Compound  System  Functional  Remark  Result
bilayer of GaSe-type GaInS2 (S-Ga-In-S from the bottom) on HfSe2 midway between AbC AccA and AbC BaaB stacking  stacking notation starts at the bottom, capitals mark anions, common in-plane lattice imposed on the layers  rev-vdW-DF2  not checked against measurements  electrostatic potential jump from the vacuum below to the vacuum above -328.3 mV
adsorbate-free NiAl(110)  ordered monolayer of the carboxylic acid C12H25NO2 (R-COOH → RCOO* + ½ H2, R = 11-aminoundecyl)  r²SCAN+rVV10 on rev-vdW-DF2 geometries  not checked against measurements; a small difference, which magnifies errors  incremental reaction energy per added molecule (3.46 → 4.33 nm⁻², negative if exothermic) -3.1 eV